| Compound | Space group | System | Functional | Remark | Result | observed |
|---|---|---|---|---|---|---|
| alpha-RbN3 | I4/mcm | Na substituting for Rb, 1 in 8 | DD-RSH-CAM | - | calculated widest gap near the Fermi level 7.630 eV; calculated gap between filled and empty levels 7.630 eV | - |
| ordered In$_{0.625}$Al$_{0.375}$P$_{0.125}$Sb$_{0.875}$ | Pm, No. 6 | $\mathrm{V_{In}}^{0}$ (site 5 of 5), 32-atom cell | hybrid DFT (HSE06) | - | calculated widest gap near the Fermi level 0.306 eV; calculated gap between filled and empty levels 0.000 eV | - |
| WCl3Br | C2/m | I substituting for Cl (2-fold site), 4.17% I | HSE06+D3(BJ) | - | calculated widest gap near the Fermi level 0.922 eV; calculated gap between filled and empty levels 0.921 eV | - |
| Ga$_{7}$P$_{6}$As | Cm, No. 8 | - | hybrid DFT (HSE06) | - | calculated widest gap near the Fermi level 2.208 eV; calculated gap between filled and empty levels 2.208 eV | - |
| ZnCd$_{2}$Te$_{3}$ | Cc, No. 9 | - | hybrid DFT (HSE06) | - | calculated widest gap near the Fermi level 1.693 eV; calculated gap between filled and empty levels 1.693 eV | - |
| Hf$_{2}$SrBa$_{2}$O$_{7}$ | I4/mmm, No. 139 | $\mathrm{V_{Hf}}^{0}$, 24-atom cell | hybrid DFT (HSE06) | - | calculated widest gap near the Fermi level 3.002 eV; calculated gap between filled and empty levels 0.000 eV; net spin moment of the cell 4 μB; largest spin moment on one atom 0.907 μB | - |
| Cd$_{5}$MgTe$_{6}$ | P-4m2, No. 115 | $\mathrm{I_{Te}}$ (site 1 of 3), 1 in 12 | hybrid DFT (HSE06) | - | calculated widest gap near the Fermi level 1.385 eV; calculated gap between filled and empty levels 0.000 eV | - |
| InLa$_{3}$O$_{6}$ | Cmc2$_{1}$, No. 36 | $\mathrm{P_{O}}$ (site 4 of 4), 1 in 24 | DFT (r2SCAN) | doubtful | calculated widest gap near the Fermi level 1.157 eV | - |
| Ga$_{2}$ZnGeO$_{6}$ | P-3m1, No. 164 | $\mathrm{Ga_{Zn}}^{0}$, 40-atom cell | hybrid DFT (HSE06) | - | calculated widest gap near the Fermi level 2.557 eV; calculated gap between filled and empty levels 0.000 eV | - |
| K$_{2}$Cr$_{2}$O$_{7}$ (potassium bichromate) | C2/c, No. 15 | - | hybrid DFT (HSE06) | - | calculated widest gap near the Fermi level 4.392 eV; calculated gap between filled and empty levels 4.392 eV | - |
| GeS2 | I-42d | Mn substituting for Ge, 1 in 10 | hybrid DFT (HSE06) | - | calculated widest gap near the Fermi level 1.163 eV; calculated gap between filled and empty levels 0.401 eV; net spin moment of the cell 3 μB; largest spin moment on one atom 3.494 μB | undoped GeS2 (amorphous): optical gap 3.07 eV (298 K, Tauc gap) |
| VBaAsO$_{6}$ | P312, No. 149 | $\mathrm{Li_{i}}^{0}$, 27-atom cell | mBJ | - | calculated widest gap near the Fermi level 1.879 eV; calculated gap between filled and empty levels 0.000 eV | - |
| ZnPb$_{5}$S$_{5}$Te | Cm, No. 8 | $\mathrm{Bi_{S}}$ (site 1 of 5), 1 in 10 | hybrid DFT (HSE06) | - | calculated widest gap near the Fermi level 0.607 eV; calculated gap between filled and empty levels 0.000 eV | - |
| PdTeO$_{3}$ | P2$_{1}$/m, No. 11 | $\mathrm{S_{O}}$ (3-fold site), 1 in 18 | hybrid DFT (HSE06) | - | calculated widest gap near the Fermi level 2.184 eV; calculated gap between filled and empty levels 2.184 eV | - |
| BiHgBaRb | F-43m, No. 216 | $\mathrm{Ba_{Rb}}^{0}$, 32-atom cell | hybrid DFT (HSE06) | - | calculated widest gap near the Fermi level 0.846 eV; calculated gap between filled and empty levels 0.000 eV | - |
| Pt$_{5}$Nb$_{4}$Ge$_{5}$ | C2, No. 5 | $\mathrm{V_{Pt}}^{0}$ (8-fold site), 28-atom cell | DFT (LDA) | - | calculated widest gap near the Fermi level 0.641 eV; calculated gap between filled and empty levels 0.641 eV | - |